Computed values

rhombohedral Ga5Al2PAs6 (R3m, no. 160)
functional: TM
hole effective mass (harmonic mean over directions): 0.175 mₑ

Ga2In2AlN5 (R-3m)
functional: DFT-PBEsol
remark: doubtful
hole effective mass (harmonic mean over directions): 0.647 mₑ